Simulation summary

BaAl₂ZrO₆ (R32, no. 155) by DFT-PBEsol → CBM effective mass 1.07 m0
HfS2, sheet by rev-vdW-DF2 → CBM effective mass 0.44 m0
In₃GaSe₂S₂ (P3m1, no. 156), biaxially strained by +1.5% in the (0001) plane by PBE+D3(BJ) → CBM effective mass 0.08 m0
Hf2ZrTiO8 (P2/m), +1.5% uniaxial strain along [001], other dimensions held by WC (remark: doubtful) → CBM effective mass 1.44 m0
TaVMoO₈ (Cm, no. 8), (100)-plane biaxial strain: -4.5%, cell clamped out of plane by DFT-PBEsol → CBM effective mass 1.04 m0
cubic diamond (C), (001)-plane biaxial strain: -1.5%, cell clamped out of plane by PBE+D4 → CBM effective mass 0.40 m0 [experiment: unstrained C (diamond, Fd-3m): electron mass = 0.386 m_e (single crystal, conductivity, time-resolved cyclotron resonance)]
SnSi₁₁ (R3, no. 146) by DFT (r2SCAN) → CBM effective mass 0.27 m0
PbZnI4 (P3m1) by PBEsol+D3 → CBM effective mass 0.40 m0
orthorhombic tridymite (SiO₂) (C222₁, no. 20), biaxially strained by +1% in the (001) plane by DFT-PBEsol → CBM effective mass 0.55 m0 [experiment: SiO2 (amorphous): electron mass = 0.5 m_e (film, tunnelling effective mass, thermally grown thin oxide, Fowler-Nordheim tunnelling)]
Ga₂AlAs₃ (Cm, no. 8) by DFT-PBE → CBM effective mass 0.04 m0
In2BP2As (Imm2) by PBEsol+D3 (remark: doubtful: the gap is so narrow that the bands may be inverted) → CBM effective mass 0.29 m0
Ge₂Y₂Te₅ (P3̄m1, no. 164) by GLLB-SC → CBM effective mass 0.41 m0
NbAsO₅ (P4/nmm, no. 129) by RPBE → CBM effective mass 0.47 m0
YSb₂BN₄ (Cm, no. 8), at 6 gigapascals by r²SCAN+rVV10 → CBM effective mass 0.58 m0
Bi₂InSbTe₆, two-dimensional (2D) nanosheet by DFT-PBEsol → CBM effective mass 0.32 m0
Cs2In2Br3Cl3 (Fmm2) by DFT (LDA) → CBM effective mass 0.22 m0